Calculated properties

crystal	space group	functional	result	measured
Ti3NbC2N2	P4mm	PET-OMAD-S (machine-learned potential)	shear modulus (Hill average) 165.8 GPa; Young's modulus (Hill average) 410.3 GPa; elastic constant C11 478.2 GPa; elastic constant C12 195.2 GPa; elastic constant C13 109.2 GPa; elastic constant C33 562.2 GPa	-
CuGe2P3	Imm2	PET-MAD-S 1.6 (machine-learned potential)	lowest optical phonon at the zone centre (negative if imaginary) 93.11 cm⁻¹; mean lattice thermal conductivity at 300 K 25.87 W/(m K); mean lattice thermal conductivity at 300 K with a single isotope of each element 27.27 W/(m K)	CuGe2P3 (phase not stated): thermal conductivity 3.76 W/(m K) (300 K)